* rhombohedral VNbCSi (space group R3m), at the lattice parameters of TaNbCSi: r²SCAN mean distance to the nearest neighbour 2.282 Å, mean distance from the V site to its 3 nearest neighbours 2.078 Å
* monoclinic TaPtSe4 (space group P2/m), at the lattice parameters of TaPtS4: r2SCAN+D3(BJ) mean distance to the nearest neighbour 2.521 Å, mean distance from the Se site to its 3 nearest neighbours 2.535 Å
* Ti4Co7Ge6 (space group Im-3m), +2% uniaxial strain along [111], other dimensions held: GGA-PBEsol mean distance to the nearest neighbour 2.437 Å, shortest distance from Ti to its first shell of neighbours 2.670 Å, longest distance from Ti to its first shell of neighbours 2.763 Å
* tetragonal ReMoO6 (space group P4212), at the lattice parameters of WMoO6: GGA-PBEsol mean distance to the nearest neighbour 1.823 Å, mean distance from the Re site to its 5 nearest neighbours 1.851 Å
* rhombohedral Mg2PbZnTe4 (space group R3m), at the lattice parameters of Mg2HgZnTe4: GGA-PBE mean distance to the nearest neighbour 2.746 Å, mean distance from the Pb site to its 4 nearest neighbours 3.071 Å
* trigonal WGeC2 (space group P3m1), at the lattice parameters of WSiC2: GGA-PBEsol mean distance to the nearest neighbour 1.936 Å, mean distance from the Ge site to its 4 nearest neighbours 1.920 Å
* monoclinic Al8C3Ge3 (space group C2/m), at the lattice parameters of Al8C3Si3: GGA-PBEsol mean distance to the nearest neighbour 2.086 Å, mean distance from the Ge site to its first shell of neighbours 2.493 Å
* orthorhombic Sr2HfPbO6 (space group Pmm2), at the lattice parameters of Sr2HfTiO6: GGA-PBEsol mean distance to the nearest neighbour 2.124 Å, mean distance from the Pb site to its 6 nearest neighbours 2.029 Å
* InTe, sheet: GGA-PBEsol mean distance to the nearest neighbour 2.811 Å, height between the outermost atoms 3.726 Å, lattice constant a 4.290 Å, lattice constant b 11.30 Å, mean distance from the Te site to its 3 nearest neighbours 2.862 Å
* ZrSnS4, nanosheet: DFT-LDA mean distance to the nearest neighbour 2.530 Å, height between the outermost atoms 2.916 Å, lattice constant a 3.601 Å, lattice constant b 6.334 Å, mean distance from the S site to its 3 nearest neighbours 2.552 Å
* cubic NaAsF6 (sodium hexafluoroarsenate(V)) (space group Fm-3m): GGA-PBEsol (remark: doubtful) mean distance to the nearest neighbour 1.823 Å, lattice constant a 8.090 Å
* TaCrN2 (space group P-6m2), on the lattice of TaVN2: GGA-PBEsol mean distance to the nearest neighbour 2.112 Å, mean distance from the Cr site to its 6 nearest neighbours 2.086 Å
* tetragonal InSb5Al2N8 (space group I-4m2), at the lattice parameters of InGa5Al2N8: GGA-PBEsol mean distance to the nearest neighbour 1.879 Å, mean distance from the Sb site to its 4 nearest neighbours 2.107 Å
* tetragonal GeZrO4 (space group P-4m2), at the lattice parameters of HfZrO4: GGA-PBEsol mean distance to the nearest neighbour 1.999 Å, mean distance from the Ge site to its 4 nearest neighbours 1.979 Å
* rhombohedral YAl3O6 (space group R3), at the lattice parameters of InAl3O6: GGA-PBEsol mean distance to the nearest neighbour 1.895 Å, mean distance from the Y site to its 6 nearest neighbours 2.283 Å
* rhombohedral Mg2SnSiO6 (space group R3), at the lattice parameters of Mg2GeSiO6: GGA-PBEsol mean distance to the nearest neighbour 1.843 Å, mean distance from the Sn site to its 6 nearest neighbours 2.033 Å
* orthorhombic Cs3Rb3O2Br2 (space group Fmmm), (001) in-plane biaxial strain of +3%, no out-of-plane cell relaxation: GGA-PBE mean distance to the nearest neighbour 3.155 Å, shortest distance from Br to its first shell of neighbours 4.117 Å, longest distance from Br to its first shell of neighbours 4.176 Å
* TiSnTaSe6, nanosheet, at the lattice parameters of TiSnTaS6: r²SCAN mean distance to the nearest neighbour 2.564 Å, height between the outermost atoms 3.160 Å, mean distance from the Se site to its 3 nearest neighbours 2.609 Å
* rhombohedral gallium(III) fluoride, at the lattice parameters of AlF3: GGA-PBE mean distance to the nearest neighbour 1.910 Å, mean distance from the Ga site to its 6 nearest neighbours 1.910 Å
* hexagonal BaZrIr6Si4 (space group P6/mmm), at the lattice parameters of CaZrIr6Si4: GGA-PBE mean distance to the nearest neighbour 2.541 Å, mean distance from the Ba site to its 20 nearest neighbours 3.333 Å
* monoclinic Cd2As2O7 (cadmium diarsenate) (space group C2/m), at the lattice parameters of Mg2As2O7: GGA-PBEsol mean distance to the nearest neighbour 1.739 Å, mean distance from the Cd site to its 6 nearest neighbours 2.173 Å
* rhombohedral In2GaAlO6 (space group R3), ε = -2.25% along [1-100], all other strain components zero: GGA-PBEsol mean distance to the nearest neighbour 1.941 Å, shortest distance from Ga to its first shell of neighbours 1.927 Å, longest distance from Ga to its first shell of neighbours 2.086 Å
* cubic CdAgZn2 (space group Fm-3m), at the lattice parameters of MgAgZn2: GGA-PBEsol mean distance to the nearest neighbour 2.734 Å, mean distance from the Cd site to its 8 nearest neighbours 2.734 Å
* WNbS3Se, nanosheet: GGA-PBE mean distance to the nearest neighbour 2.454 Å, height between the outermost atoms 3.281 Å, lattice constant a 3.304 Å, lattice constant b 5.735 Å, mean distance from the Nb site to its 6 nearest neighbours 2.508 Å
* MgCdSn2O6 (space group R3), +1.5% biaxial strain in the (11-20) plane, other dimensions held: GGA-PBE mean distance to the nearest neighbour 2.107 Å, shortest distance from Mg to its first shell of neighbours 2.118 Å, longest distance from Mg to its first shell of neighbours 2.291 Å
* tetragonal MgCoNi2C (space group P4/mmm), +3% [100]/[001] shear strain: GGA-PBEsol mean distance to the nearest neighbour 2.014 Å, shortest distance from C to its first shell of neighbours 1.838 Å, longest distance from C to its first shell of neighbours 1.896 Å
* orthorhombic FeCoPdNi (space group Pmmm), +3.6% [001]/[100] shear strain: GGA-PBEsol mean distance to the nearest neighbour 2.518 Å, shortest distance from Ni to its first shell of neighbours 2.518 Å, longest distance from Ni to its first shell of neighbours 2.610 Å
* MgCd3F8 (space group Immm), on the lattice of MgMn3F8: GGA-PBE mean distance to the nearest neighbour 2.018 Å, mean distance from the Cd site to its 6 nearest neighbours 2.175 Å
* tetragonal Al4Sb3Bi (space group P-4m2), at the lattice parameters of Ga4Sb3Bi: GGA-PBE mean distance to the nearest neighbour 2.712 Å, mean distance from the Al site to its 4 nearest neighbours 2.718 Å
* Zr2NiZnGe2 (space group Immm), -2.4% biaxial strain in the (010) plane, other dimensions held: GGA-PBEsol mean distance to the nearest neighbour 2.552 Å, shortest distance from Ni to its first shell of neighbours 2.459 Å, longest distance from Ni to its first shell of neighbours 2.946 Å
* cubic SnO2 (tin(IV) oxide) (space group P213): DFT-LDA (remark: doubtful) mean distance to the nearest neighbour 1.908 Å, mean distance from the Sn site to its 4 nearest neighbours 1.920 Å
* hexagonal Na2Pt (space group P63/mmc): GGA-PBEsol mean distance to the nearest neighbour 2.881 Å, lattice constant a 4.882 Å, lattice constant c 6.010 Å, mean distance from the Na site to its first shell of neighbours 3.106 Å